Computed values

We ran DFT-r2SCAN on Ti0.45Ta0.3Zr0.25O2.15 glass (remark: a learned potential made the glass) and found that its static relative permittivity εr is 23.1. When amorphous Fe39Co37B24 is calculated with DFT-r2SCAN (remark: a learned potential made the glass), the density (d) is 7.719 g/cc, the average atomic coordination is 12.1, the avg. bond length is 2.418 angstrom and the formation energy per atom (E_form) is -0.00512 eV per atom. When Si0.7Al0.18B0.12O1.85 glass is calculated with r²SCAN+rVV10 (remark: a learned potential made the glass), the density (d) is 2.242 g/cc, the Young's modulus E is 66.7 GPa, the average cation coordination is 3.90, the avg. bond length is 1.623 angstrom and the formation energy per atom (E_form) is -2.93 eV per atom. We ran DFT-r2SCAN on glassy Fe0.64Co0.15Ge0.07B0.14 (remark: a learned potential made the glass) and found that its density (d) is 7.659 g/cc, its average atomic coordination is 12.2, its avg. bond length is 2.510 angstrom and its formation energy per atom (E_form) is 0.0376 eV per atom. We ran DFT-r2SCAN on In0.51Ge0.29W0.2O1.945 glass (remark: a learned potential made the glass) and found that its static relative permittivity εr is 13.6. We ran DFT-HSE06 on Ge0.07As0.19Sb0.07Se0.67 glass (remark: a learned potential made the glass) and found that its calculated bandgap without tail states is 2.22 eV. When amorphous Si70Mg30 oxynitride with 49% N is calculated with DFT-r2SCAN (remark: a learned potential made the glass), the static relative permittivity εr is 8.78. We ran DFT-HSE06 on SiAlOxNy glass (Si:Al = 59.5:40.5, O:N = 60:40) (remark: a learned potential made the glass) and found that its calculated energy gap including band tails is 4.47 eV. We ran DFT-r2SCAN on glassy Ti0.69Ta0.17Mo0.08W0.06 (remark: a learned potential made the glass) and found that its density (d) is 7.936 g/cc, its average atomic coordination is 12.4, its avg. bond length is 2.913 angstrom and its formation energy per atom (E_form) is 0.137 eV per atom. When glassy Ta0.5Ti0.37Hf0.13 is calculated with DFT-r2SCAN (remark: a learned potential made the glass), the density (d) is 11.77 g/cc, the average atomic coordination is 12.4, the avg. bond length is 2.977 angstrom and the formation energy per atom (E_form) is 0.173 eV per atom. When As0.27Sb0.18S0.55 glass is calculated with a learned potential, the mass per unit volume is 3.560 g/cc, the atomic number density ρ0 is 35.86 atoms/nm³ and the average coordination number Z is 2.47. When glassy Co0.66B0.34 is calculated with DFT-r2SCAN (remark: a learned potential made the glass), the density (d) is 7.962 g/cc, the average atomic coordination is 11.8, the avg. bond length is 2.315 angstrom and the formation energy per atom (E_form) is -0.0243 eV per atom.